Computed values

MgZn2As2 [Ibca] by r2SCAN => net magnetic moment μ 0.00 μ_B/atom